Relaxed structures from a DFT study of the reaction I* + H* → HI(g) (recombinative desorption) at two top atoms that face each other across a trough (Ge-I and Ge-H) on otherwise H-covered Si(110)

They can include metastable forms and reference structures, such as a clean host or a free molecule. Learned potentials proposed many of the starting structures, and made any amorphous part.

A slab (Ge2H23ISi58), relaxed in r2SCAN+rVV10 with the first 24 atoms held:
84
Lattice="11.5311 0 0 0 10.8716 0 0 0 25" pbc="T T F"
H 0 0.499 6
H 3.844 0.499 6
H 7.687 0.499 6
H 1.922 3.578 6
H 5.766 3.578 6
H 9.609 3.578 6
H 0 5.934 6
H 3.844 5.934 6
H 7.687 5.934 6
H 1.922 9.014 6
H 5.766 9.014 6
H 9.609 9.014 6
Si 0 1.359 7.217
Si 3.844 1.359 7.217
Si 7.687 1.359 7.217
Si 1.922 2.718 7.217
Si 5.766 2.718 7.217
Si 9.609 2.718 7.217
Si 0 6.795 7.217
Si 3.844 6.795 7.217
Si 7.687 6.795 7.217
Si 1.922 8.154 7.217
Si 5.766 8.154 7.217
Si 9.609 8.154 7.217
Si -0.001 0 9.128
Si 3.846 0.001 9.131
Si 7.685 0.001 9.13
Si 1.925 4.078 9.128
Si 5.765 4.077 9.136
Si 9.606 4.08 9.127
Si 0 5.429 9.125
Si 3.845 5.436 9.131
Si 7.685 5.436 9.131
Si 1.922 9.514 9.129
Si 5.765 9.512 9.133
Si 9.609 9.514 9.127
Si 7.688 1.366 11.046
Si 11.528 1.372 11.037
Si 1.923 2.722 11.048
Si 9.606 2.727 11.048
Si 0 6.782 11.043
Si 1.915 8.143 11.039
Si 9.615 8.144 11.036
Si 3.844 1.363 11.05
Si 5.766 2.724 11.068
Si 3.842 6.791 11.053
Si 7.688 6.793 11.051
Si 5.765 8.149 11.052
Si 11.528 0.018 12.95
Si 1.901 9.514 12.943
Si 9.625 9.511 12.941
Si 3.833 10.848 12.948
Si 7.699 10.852 12.942
Si 1.921 4.071 12.974
Si 5.766 4.111 12.986
Si 9.607 4.077 12.975
Si 0 5.435 12.974
Si 3.832 5.441 12.981
Si 7.697 5.453 12.988
Si 5.769 9.506 12.972
Si 3.784 1.302 14.878
Si 7.747 1.302 14.874
Si 11.529 1.365 14.876
Ge 5.766 2.606 14.857
Si 1.915 2.706 14.887
Si 9.613 2.709 14.886
Ge 3.823 6.839 14.918
Si 7.712 6.833 14.892
Si 11.524 6.815 14.876
Si 1.879 8.194 14.874
Si 5.793 8.17 14.905
Si 9.621 8.175 14.863
H 3.806 0.435 16.092
H 7.729 0.435 16.088
H 11.526 0.48 16.08
H 1.931 3.569 16.105
H 9.596 3.571 16.105
H 7.766 5.974 16.108
H 11.526 5.951 16.095
H 1.855 9.084 16.074
H 5.803 9.065 16.101
H 9.635 9.06 16.068
H 3.771 5.95 16.164
I 5.772 3.755 17.16
